As2 Cr1 K1 O7 (#2) | r2SCAN+U shifted to the HSE06 gap | photon energy at which the direct absorption coefficient reaches 1 μm⁻¹: 5.02 eV | computed absorption onset relative to the band gap: 0.14 eV | photon energy at which the direct absorption coefficient reaches 10 μm⁻¹: 6.25 eV | direct absorption coefficient at 589 nm: 0.00 per μm | η$_{max}$ of an ideal 0.5 μm thick solar cell (direct transitions only): 0.0 %
Mg1 Pt6 Ti5 (#71) | r2SCAN meta-GGA | average Bader charge of Mg: 1.61 e | average Bader charge of Ti: 1.42 e | average Bader charge of Pt: -1.45 e